Computed values

Calculations on AlN2Y in R-3m with WC yield a harmonic mean of the directional hole effective masses of 0.447 m₀. Calculations on a sheet of Hf2TeSeS2 (+1% biaxial strain in its plane) with DFT-LDA yield a harmonic mean of the directional hole effective masses of 0.206 m₀. Calculations on CdP2Ti in R3m with LAK (remark: doubtful) yield a harmonic mean of the directional hole effective masses of 0.733 m₀. With GGA-PBEsol, we obtain for LuO7Si2Y in C2 (+1% [001] uniaxial strain) a harmonic mean of the directional hole effective masses of 2.671 m₀, a strain-induced change in total energy of 0.456 meV per atom and a longitudinal stress in uniaxial tension (+) or compression (−) of 1.308 GPa.